* Ru2RhNiAl4 (P4mm): LDA formation energy from the elements -0.8 eV per atom
* rhombohedral Hg1 Pb4 Se5 (R-3m): PET-MAD-S 1.6 (machine-learned potential) formation energy from the elements -0.6 eV per atom
* tetragonal Ir1 Mn1 Ru1 Ti1 (P4<sub>2</sub>/mmc): HSE06 formation energy from the elements -0.7 eV per atom
* PbCa2NP (P4/mmm): SevenNet-l3i5 (machine-learned potential) formation energy from the elements -0.5 eV per atom
* TaCu2 (Fd-3m): r2SCAN formation energy from the elements 0.2 eV per atom
* monoclinic H8 Hf1 Sr2 (C2/m): MS2 (remark: doubtful: it includes the strain energy of another functional's geometry) formation energy from the elements -0.3 eV per atom
* orthorhombic Ga2 Ge1 Se5 (Cmcm): r2SCAN formation energy from the elements -0.3 eV per atom
* orthorhombic Al1 Co1 Ga1 Y1 (Cmc2<sub>1</sub>): PET-OMat-S (machine-learned potential) formation energy from the elements -0.5 eV per atom
* monoclinic C<sub>10</sub>H<sub>16</sub>N<sub>2</sub>O<sub>3</sub>S<sub>4</sub> (C2/c): r²SCAN+rVV10 formation energy from the elements -0.2 eV per atom
* trigonal Hf1 La1 O6 Sb1 (P312): RPA@r²SCAN formation energy from the elements -2.9 eV per atom
* orthorhombic Al8 Ni1 Ta2 Ti1 (Fmmm), Fmmm ordering, 80% unlike pairs: r2SCAN formation energy from the elements -0.3 eV per atom
* tetragonal Ag1 Al1 Ni2 Te4 (I-42m): r2SCAN formation energy from the elements -0.2 eV per atom
* Pd2Si (P63/mmc): LDA (remark: doubtful: it includes the strain energy of another functional's geometry) formation energy from the elements -0.6 eV per atom; vs measured: Pd2Si (P-62m): formation enthalpy = -240.2 kJ/mol
* tetragonal Ni1 O6 Sr2 Te1 (I4/m): r²SCAN+rVV10 (remark: not the ground state; doubtful: it includes the strain energy of another functional's geometry) formation energy from the elements -2.3 eV per atom
* HfSn3Se8 (P-3m1): r²SCAN+D3(BJ) formation energy from the elements -0.7 eV per atom
* rhombohedral Ca3 O6 V2 (R-3c): r2SCAN formation energy from the elements -3.0 eV per atom